The (001) surface of Sc2GeTe4 [P-1] (12.8 Å film) was studied in DFT (PBEsol), where its ionization energy equals 4.8 eV.
The (010) surface of SrSiO3 [Pna21] (16.9 Å film) was studied in optB86b-vdW, where its ionization energy equals 5.6 eV.
A sheet of CaS2O6 [R3] (1 layer) was studied in rVV10, where its ionization energy equals 8.3 eV.
monoclinic HgPb₂Br₄(001) surface [C2/m, monoclinic] (14.4 Å thick) was studied in r2SCAN+rVV10, where its ionization energy equals 6.5 eV.